Computed values

Crystal  Space group  Method  Shear modulus [GPa]  Young's modulus [GPa]
boron bismuthide (BBi)  F-43m  r2SCAN+rVV10  67  158
SnGaSbO6  P42nm  r²SCAN  107  275
ZrTi2B4C  R-3m  r²SCAN  234  536
Pt2PdNi3O9  P3c1  r2SCAN+U  96  251
VHgAg3O4  R3m  r²SCAN  18  51
Rb3InAs2  Ibam  r2SCAN+rVV10  9  24
nickel(IV) oxide (NiO2)  Pnnm  r2SCAN+U  92  235
Al5Rh(BO3)6  P-3  r²SCAN  145  359